Calculated properties

We ran HSE06 on Cs2WSe4 (I41/a) and found that its computed band-gap energy is 2.83 eV.
When tetragonal SnCdNa2Te4 (I-42m, No. 121) is calculated with HSE06, the computed band-gap energy is 1.07 eV.
When Ti2Co (I4/mcm) is calculated with r2SCAN, the computed band-gap energy is 0.00 eV. Measurements on Ti2Co (Fd-3m) find a band gap of 0 eV (a metal, no gap).
When LiPbH3 (Pm-3m) is calculated with HSE06 with spin-orbit coupling, the computed band-gap energy is 0.00 eV.
We ran GW (G0W0 from r2SCAN) on monoclinic AlF3·3H2O (Pc, No. 7) and found that its computed band-gap energy is 11.38 eV.
We ran PBEsol on orthorhombic Rh3ScB (Pmmm, No. 47) and found that its computed band-gap energy is 0.00 eV.
When cubic SnMgCa (F-43m, No. 216) is calculated with r2SCANh, the computed band-gap energy is 1.19 eV.
When orthorhombic AcSCl (Pca2_1, No. 29) is calculated with r2SCAN, the computed band-gap energy is 3.76 eV.
We ran r2SCAN on Ba3As2S8 (C2) and found that its computed band-gap energy is 1.71 eV.
We ran r2SCAN on body-centered cubic Ge (Im-3m, No. 229) and found that its computed band-gap energy is 0.00 eV.
We ran HSE06 on Sr3CaSiI4 (C2/m) and found that its computed band-gap energy is 0.76 eV.
When rhombohedral DyKS2 (R-3m, No. 166) is calculated with HSE06 (remark: 4f levels left out), the computed band-gap energy is 3.13 eV.
We ran HSE06 on MgRuGe (P4/nmm) and found that its computed band-gap energy is 0.00 eV.
We ran r2SCAN+rVV10 on monoclinic BiLuCl6 (C2, No. 5) and found that its computed band-gap energy is 4.41 eV.
When orthorhombic RhTaGe (Pnma, No. 62) is calculated with r2SCAN, the computed band-gap energy is 0.00 eV.
When Cs2AgAuBr6 (I4/mmm) is calculated with HSEsol, the computed band-gap energy is 1.28 eV.